formula  system  theory  remark  result
w-aluminum nitride  B(Al)-B(Al), lowest-energy configuration for each charge state  DD-r2SCAN  the pair may not be bound; not checked against measurements  lowest principal value of the elastic dipole (positive if it expands the crystal) (charge 0) -28.5 eV; middle principal value of the elastic dipole (positive if it expands the crystal) (charge 0) -28.1 eV; highest principal value of the elastic dipole (positive if it expands the crystal) (charge 0) -25.8 eV
surface reaction MoCl₄* + Si* ⟶ MoCl₃* + SiCl* on the Mo(110) slab  -  optB88-vdW//rev-vdW-DF2  this method puts whole depositions too far uphill  reaction energy (each species adsorbed separately) 1.07 eV
Si-doped, O-deficient polar orthorhombic Pca2_1 HfO₂ with Si on 3.12% of cation sites and uncompensated vacancies on 3.12% of O sites  stress-free, Hf₃₁SiO₆₂ SQS supercell, one configuration  r2SCAN+rVV10  not checked against measurements  mean static permittivity (at fixed strain) 21.5; mean optical permittivity 5.06; static permittivity along the long axis a (at fixed strain) 19.2; static permittivity along b (at fixed strain) 23.3; static permittivity along the polar axis c (at fixed strain) 21.9
solid Zr(C11H19O4)2(OtBu)2 (C11H19O4 has SMILES CC(C)(C)OC(=O)C=C([O-])OC(C)(C)C)  molecular solid with P1̄ symmetry, 4-formula-unit primitive cell, idealized ordered version of a disordered crystal  rev-vdW-DF2  -  density 1.212 g/cm³
amorphous phase of In-Ga-Zn-O with 1:3:2 cation stoichiometry  Ga atom (neighbours O at 1.83, 1.86, 1.87 and 1.89 Å; nearest metal Ga at 3.09 Å; 2.32 Å from the defect) at interstitial H (charge +1; as a hydroxyl; nearest metals Ga at 2.3 Å, Zn at 2.4 Å, Ga at 3.3 Å, Zn at 3.3 Å and Zn at 3.4 Å)  HSE06 ΔSCF on r2SCAN geometries  not checked against measurements; a learned potential made the glass; without the cell's charged background, about 0.2 eV higher per unit of positive charge  core-level Ga 2p binding-energy shift (relative to its element's mean in the defect-free film) 0.77 eV
amorphous Al2O3 with 7.2 OH per nm²  reaction Mo(MeCp)(CO)2(NO) → Mo(MeCp)(CO)(NO)* + CO (Mo(MeCp)(CO)2(NO) = dicarbonyl(methylcyclopentadienyl)(nitrosyl)molybdenum), 1.11 nm² cell, gas at 10 Pa  transition-state theory on ωB97M-V//r2SCAN+rVV10  not checked against measurements; one patch of a glass that a learned potential made; the slab has a lower form  Arrhenius activation energy of desorption of the gaseous product (250 °C) 0.11 eV; log10 of the rate constant of desorption of the gaseous product in s⁻¹ (250 °C) 12.8
Al(C₂H₅)₃I on Al-terminated Al₃Ti(110)  -  r2SCAN+rVV10//rev-vdW-DF2  the same calculation in rev-vdW-DF2 missed its lab check  formation energy (against Al(s), CH4(g), HI(g) and H2(g)) 2.28 eV
free-standing HfO₂ slab (parent phase: polar orthorhombic Pca21, orientation: (101), cation layers: 6)  c-axis polarization, 36 Å² cell, 3 H₂O added to each surface, 1 H⁺ relocated from the positively poled to the negatively poled surface  r2SCAN+rVV10  not checked against measurements  polar displacement in the film's middle as a share of the bulk's (along the bulk's direction) 110 %; polar displacement of the cations relative to the anions in the film's middle (in-plane magnitude) 0.213 Å; polar displacement of the cations relative to the anions in the film's middle (toward the positive face) 0.232 Å
hydroxylated (101) face of α-cristobalite SiO₂ with 4.9 OH nm⁻² present as single silanols  band of the Si-O stretch of OH bonded to Si (mixed with the motion of the slab's own bonds; one mode per cell) at the reacting site after the step O-H* + Hf(OMe)4 → O-Hf(OMe)3* + MeOH, in-plane cell area of 1.6 nm²  DFT (PBEsol)  the product may have lower forms  mean length of the stretching bonds 1.624 Å
tetragonal polymorph of ZrO₂ (P42/nmc) with germanium replacing 18.8% of the host cations  stress-free, Zr₂₆Ge₆O₆₄ SQS supercell, one configuration  DFT (PBEsol)  the same calculation in r2SCAN+rVV10 missed its lab check  mean static permittivity (at fixed strain) 33.6; lowest principal static permittivity (at fixed strain) 20.0; middle principal static permittivity (at fixed strain) 38.9; highest principal static permittivity (at fixed strain) 41.8
gaseous SnMe2(vinyl)⁻  singlet, anion of: dimethyl(vinyl)tin  ωB97X-D3(BJ)  -  shortest Sn-C distance (center to ligand) 2.217 Å; longest Sn-C distance (center to ligand) 2.228 Å; C-Sn-C angle 93 degrees
B2H6 adsorbed on Ge(100)-(2×1), with one Cl on each dimer atom  coverage 0.78 per nm², intact  r2SCAN+rVV10  -  deformation energy of the surface 0.00 eV; deformation energy of the adsorbate 0.00 eV; interaction energy of the deformed adsorbate and surface -0.19 eV; nonlocal dispersion term of the adsorption energy -0.12 eV
bare Ru(0001) surface  O atom (in C2H3O; bonded to C, and to Ru of the surface) of reacted MeCHO (split into C2H3O (on Ru) and H (on Ru)), coverage 0.99 × 10¹⁴ cm⁻²  r2SCAN on r2SCAN+rVV10 geometries  other products may be lower  Bader charge of O (ground state) -1.11 e; Bader charge of O (with the core hole, counting its charge) -0.75 e; adsorbate's gain of Bader electrons with the core hole (which overstates the charge transfer) 0.81
surface reaction CHNC(CH₃)NC* + O* ⟶ CNC(CH₃)NC* + OH* on the Rh(111) slab  -  harmonic transition-state theory on RPBE//rev-vdW-DF2  -  log10 of the forward rate constant in s⁻¹ (200 °C, per site at unit coverages) -1.5; log10 of the forward rate constant in s⁻¹ (300 °C, per site at unit coverages) 1.2; log10 of the forward rate constant in s⁻¹ (400 °C, per site at unit coverages) 3.1; log10 of the backward rate constant in s⁻¹ (300 °C, per site at unit coverages) -1.4
gaseous Si(NHtBu)⁻  anion of: (tert-butylamido)silicon  ωB97M-V//ωB97X-D3(BJ)  a ground state's spin is unsure; the ion is at best metastable  ground-state spin multiplicity 3
clean Si(001)-2×1  reaction SiH2Cl2(g) → SiHCl2* + H* (dissociative adsorption) at facing atoms of two dimer rows (bare Si and bare Si), 2.36 nm² cell  r2SCAN+rVV10  -  zero-point correction to the activation barrier (from the adsorbed state) -0.01 eV; zero-point correction to the transition-state energy (relative to the separated reactants) -0.01 eV; zero-point correction to the adsorption energy before reaction 0.01 eV
gaseous AlCl2(OH)  -  PBE0-D3(BJ)  -  dipole moment 1.59 D; HOMO energy -9.34 eV; computed HOMO-LUMO gap 8.05 eV; zero-point energy 44.8 kJ/mol; standard entropy at 298 K 323 J/(mol K); harmonic wavenumber of the strongest infrared band 666 cm-1
•C≡Si3 center with F added close to the interface of Al₂O₃ with (0001)-oriented 4H-SiC  1.0 Å from the Al₂O₃/4H-SiC(0001̄) C-face interface (interface 2), on the 4H-SiC side  HSE06 hybrid DFT  one site in one model; shallow levels aren't counted; a lower structure may be missing; the passivant doesn't stay bonded at the defect; the defect moves or rebonds away from this site  stable charge with the Fermi level at the VBM of 4H-SiC 0.00 e; stable charge with the Fermi level at the CBM of 4H-SiC -2 e
gas-phase dissociative electron attachment e⁻ + AlHMeCl → AlMeCl + H⁻  -  CCSD(T)//ωB97X-D3(BJ)  not checked against measurements  thermochemical threshold energy at 0 K 2.87 eV
F interstitial located at the Sigma 9 (221)[11̄0] symmetric tilt boundary in RuAl of CsCl type  areal solute density 1/0.80 nm⁻²  r2SCAN meta-GGA  not checked against measurements  segregation energy from an interstitial site in bulk RuAl (negative if bound) (most stable site) -2.68 eV
gaseous Mo(CO)5(OH2)  name: aquapentacarbonylmolybdenum  ωB97M-V//ωB97X-D3(BJ)  not checked against measurements; far from the other functionals  vertical ionization energy 7.60 eV; adiabatic ionization energy 7.15 eV
H-passivated Si(001)-(2×1)  reaction AsH3(g) + H* → AsH2* + H2(g) (exchange with a surface group; the two bonds swap partners) at a surface Ge atom next to Si, A = 2.36 nm² per surface cell  transition-state theory on rev-vdW-DF2//r2SCAN+rVV10  not checked against measurements  log10 of the rate of crossing the barrier in s⁻¹ (from the gas at 1 Torr, per free site, 400 °C) -8.2; log10 of the rate of crossing the barrier in s⁻¹ (from the gas at 1 Torr, per free site, 600 °C) -5.5; log10 of the rate of crossing the barrier in s⁻¹ (from the gas at 1 Torr, per free site, 800 °C) -3.8; log10 of the rate of crossing the barrier in s⁻¹ (from the gas at 1 Torr, per free site, 1000 °C) -2.6
polar Pca2₁ ZrO₂ containing Gd on 6.25% of cation sites together with compensating O-site vacancies on 1.56% of O sites  (111) film, -1% biaxial strain, Zr₃₀Gd₂O₆₃ SQS cell, homogeneous polarization switching via the tetragonal phase  DFT-LDA  not checked against measurements  switching barrier 30.0 meV per formula unit; energy of the reversed state relative to the start, with the dopants left in place 18.3 meV per formula unit; spontaneous polarization (half the charge switched along c) 46.7 μC/cm²
WO2I2 adsorbed on W(110)  -  detailed balance with unit sticking on optB88-vdW//rev-vdW-DF2  the same calculation in rev-vdW-DF2 missed its lab check on binding energies; some starts fell apart, so it may be short-lived  log10 of the desorption rate constant in s⁻¹ (200 °C) -37.0; log10 of the desorption rate constant in s⁻¹ (300 °C) -27.3; log10 of the desorption rate constant in s⁻¹ (400 °C) -20.6